Computed values

isolated Mo adatom on Cu(100) whose top layer contains Ru at a fraction of 1/4 by DFT (PBEsol) (remark: the same calculation in r2SCAN+rVV10 missed its lab check on metal adatoms; the added element's arrangement is assumed; one such structure, met by chance) => adsorption energy vs. the gas-phase atom in the incorporated or restructured geometry -6.109 eV